First-principles data

Q: What does r2SCAN give for a (11-20)-oriented Al₂NP surface (No. 160) (thickness t = 3.5 Å)?
A: The specific surface energy is 0.5 J/m2.

Task: estimate the r2SCAN result for a (010)-oriented Ge₉C surface (No. 8) (thickness t = 3.9 Å).
Answer: ⟨dNN⟩ 2.213 angstrom, height difference between the highest and lowest nuclei in the film 2.934 angstrom and minimum distance between any two atoms 1.879 angstrom

Task: estimate the EAM (force field) result for TiTaW (No. 156).
Answer: bulk modulus K 175 GPa

Q: What does PBEsol+D3 give for a (100)-oriented Ca₂ZnNAs surface (No. 11) (thickness t = 19.0 Å)?
A: The calculated energy band gap is 0.8 eV.

Task: estimate the r²SCAN+SOC result for the neutral point defect As_Nb (site 1 of 6) in TaNb₃AsP₃ (No. 8) (32-atom simulation cell, with respect to the elemental phases).
Answer: formation energy E_f 4.8 eV

Task: estimate the WC result for Cs4Te3Se3 (P1) (remark: doubtful: it includes the strain energy of another functional's geometry).
Answer: E_form -0.8 eV per atom

Task: estimate the EAM (force field) result for the (11-20) surface of CoAgCu2 (R3m) (5.2 Å film).
Answer: specific surface energy 1.5 J/m2

Q: What does PBEsol give for the point defect Sn_Al in Cr₂AlC (No. 166) (1/7 substitution) (remark: doubtful: the average over energy may be far from the value at the Fermi level itself, and can even change the other way)?
A: The near-EF spin polarization is -11.99 %.